At the B3LYP-D4/C-PCM with no outer waters level, aqueous-phase [Co(C6H5O7)(H2O)3]− (octahedral, quartet, ligand bound by 1 alcohol OH and 2 carboxyl O, protonated at coordinated alcohol O; ligand, in any protonation state: citrate) shows an O-H bond distance (most positive H) of 0.971 Å, a zero-point energy correction of 499.6 kJ/mol and a coordination number of Co of 6.